Computed values

crystal, symmetry, case, theory, remark, result
Si44N62H26 model of a-SiN:H with 20% hydrogen content, -, "reaction Si-N + H2O → Si-OH + H-N of one molecule with one Si-N bond, one reaction site selected for a low transition state, bond length 1.74 Å, 4 N on the attacked Si, 1 H and 2 Si on the leaving N, angles to that bond at N of 115° and 124°", r2SCAN on r2SCAN+rVV10 geometries, not checked against measurements; the glass is a bond-switching model, energy of the molecule beside the bond before it reacts (relative to the free gas and the empty glass) 0.26 eV
Ge-doped polar orthorhombic (Pca2_1) ZrO2 with Ge on 3.12% of the cation sites and uncompensated vacancies on 1.56% of the O sites, -, "unstressed, disorder represented by a single Zr31GeO63 quasirandom cell", r2SCAN+rVV10, not checked against measurements, Hill bulk modulus 194 GPa; Hill shear modulus 102 GPa
the gas-phase reaction MoO2Cl2(NHMe2) → MoO2Cl2 + HNMe2, -, -, r2SCAN-D4//PBE0-D3(BJ), this method missed its lab check, bond dissociation enthalpy at 298 K 88.6 kJ/mol
C15 LaOs2, #227, r²SCAN geometry, LAK + Boltzmann transport with a constant mean free path, the same calculation in r2SCAN missed its lab check, apparent carrier density from the size of the mean Hall coefficient at 295 K 2.62 ×10²² cm⁻³; Hall mobility at 295 K per nm of mean free path 2.24 cm²/(V s)
monoclinic HfO2, #14, "C_O-N_O, charge +2, spin 1/2, on the O site with 3 Hf at a mean 2.08 Å and the O site with 3 Hf at a mean 2.08 Å, about C1 symmetry, nucleus: O with 4 Hf at 2.11 to 2.32 Å, 3.52 Å from the atom with the most spin", PBEsol on HSE06 geometries, -, isotropic ¹⁷O hyperfine coupling a -6.06 MHz; axial ¹⁷O hyperfine coupling b (A∥ = a + 2b) -1.82 MHz; quadrupole coupling eQVzz/h of ¹⁷O -0.62 MHz; net spin on the atom (in its Voronoi cell) 0.013 electrons
amorphous SiO2 with 4.1 OH per nm², -, "MoF6 adsorbed on a full inhibitor layer of (dimethylamino)trimethylsilane (bound by SiMe3(NMe2) + H* → SiC3H9* + C2H7N; 2.8 per nm²), 1.45 nm² cell", transition-state theory on optB88-vdW//r2SCAN+rVV10, not checked against measurements; one patch of a glass that a learned potential made; the slab has a lower form; with estimated vibrations, log10 of the rate constant of molecular desorption in s⁻¹ (250 °C) 12.4; log10 of the rate constant of molecular desorption in s⁻¹ (400 °C) 13.1
CHCCH* + O* -> CHCC* + OH* on Mo (321), -, -, r2SCAN+rVV10//rev-vdW-DF2, the same calculation in rev-vdW-DF2 missed its lab check, activation barrier from the separately adsorbed reactants 1.44 eV
P at the Σ7(321)[-111] symmetric tilt GB in fcc Rh, -, "interstitial impurity, 1.23 impurity atoms per nm²", r2SCAN, -, "shortest P-Rh distance 2.25 Å; Bader charge of the P solute 0.14 e; expansion normal to the boundary, relative to the clean one 0.12 Å"
Hf(NEt2)4 adsorbed on β-Si3N4(0001) with 6.0 NH2 and 6.0 NH per nm², -, "molecular adsorption, coverage 0.67 nm⁻²", rev-vdW-DF2//r2SCAN+rVV10, not checked against measurements, adsorption energy (negative if bound) -0.83 eV
Ge-Si bond breaking by OH⁻(aq) in SiGe modeled as a GeH(OH)2-SiH3 cluster, -, "3 additional explicit water molecules, 1 M etchant, associative mechanism", DLPNO-CCSD(T)/CBS//B3LYP-D4 plus ωB97M-V/SMD solvation, this method missed its lab check, Gibbs energy of the product complex relative to the separated reactants (25 °C) -22.6 kJ/mol
diffusion of the Ti self-interstitial in bulk C54 TiSi2, -, -, PBEsol, the same calculation in r2SCAN missed its lab check; a path might leave an antisite behind, migration barrier 1.09 eV
amorphous InGaZnO4 of low density (5.24 g/cm³), -, "Zn atom (neighbours O at 1.92, 2.01 and 2.10 Å; H at 1.74 Å; nearest metal Zn at 2.91 Å; 1.74 Å from the defect) at an O vacancy holding one H (charge 0; as H on metal; the missing O was bonded to 2 In and 2 Zn; nearest metals In at 1.8 Å, In at 2.2 Å, Zn at 2.3 Å, Zn at 2.5 Å and Ga at 4.0 Å)", LAK on r2SCAN geometries, not checked against measurements; a learned potential made the glass; the isotropic part lacks core polarization; this form is never the stable one in HSE06, isotropic ⁶⁷Zn hyperfine coupling 36.6 MHz; principal ⁶⁷Zn hyperfine value (smallest in size) 33.0 MHz; principal ⁶⁷Zn hyperfine value (middle in size) 34.0 MHz; principal ⁶⁷Zn hyperfine value (largest in size) 42.6 MHz
IrSb, #194, r²SCAN geometry, PBEsol, the lattice has imaginary phonons at 295 K in one or more functionals, mean Fermi velocity 8.35 ×10⁵ m/s
ZrRhP, Pnma, "r2SCAN structure, axes b < a < c", LAK, "its Fermi surface is small, so slight doping could change this greatly", "product ρλ of resistivity and mean free path (constant mean free path, along a) 183 ×10⁻¹⁶ Ω m²; product ρλ of resistivity and mean free path (constant mean free path, along b) 171 ×10⁻¹⁶ Ω m²; product ρλ of resistivity and mean free path (constant mean free path, along c) 161 ×10⁻¹⁶ Ω m²; product ρλ of resistivity and mean free path (constant mean free path, from the conductivity's mean over directions) 171 ×10⁻¹⁶ Ω m²"
Ru(acac)3/(CH3)2NNH2 thermal ALD process for Ru on Ru(0001), -, "doses: 10 Pa for 2 s then 100 Pa for 10 s, with 5 s purges, acac: acetylacetonate", a mean-field microkinetic model on optB88-vdW//rev-vdW-DF2 (worse than guessing on published processes), "this model missed its lab check; the model has no sink for the precursor's carbon, so any that stays limits growth; no growth of Ru, with solid C favoured; that may be false, as this functional puts deposition too far uphill", net Ru growth per cycle (100 °C) 0.00 atoms/nm²; net Ru growth per cycle (200 °C) 0.00 atoms/nm²; net Ru growth per cycle (300 °C) 0.14 atoms/nm²
the reaction NbF5* + H* → NbF4* + HF* on Si-terminated NbSi2(10-12), -, -, rev-vdW-DF2, "the saddle is only one stage's, and another may be higher; the barrier may be too low, as DFT didn't follow the whole path; DFT didn't follow the whole path", Nb-F distance in the transition state (breaking bond) 2.92 Å; F-H distance in the transition state (forming bond) 0.96 Å; magnitude of the transition state's imaginary frequency (rigid slab) 52 cm-1; net Bader charge on the adsorbate in the transition state -1.25 e; zero-point correction to the forward barrier 0.03 eV